We ran SevenNet-l3i5 (machine-learned potential) on Fe3C2 [Cmcm] and found that its cell volume per atom is 8.6 Å³/atom.
When AlAgRu3Ta3 [Pmm2] is calculated with PET-MAD-S 1.6 (machine-learned potential), the cell volume per atom is 15.7 Å³/atom.
We ran PET-MAD-S 1.6 (machine-learned potential) on trigonal Ti$_{2}$C [No. 164] and found that its cell volume per atom is 13.2 Å³/atom.
When tetragonal HgZrMg [No. 129] (using the MgZrZn cell parameters) is calculated with rSCAN, the density of states within about 0.2 eV of the Fermi energy is 0.483 states/eV per atom.